DFT results

The reaction Si-H* + SiH4 → Si-SiH3* + H2 on dimerized Si(100)-(2×1) surface saturated with one H atom per dimer atom (1.18 nm² supercell) was studied in r2SCAN+rVV10, where its length of the new Si-Si bond in the product equals 2.34 Å.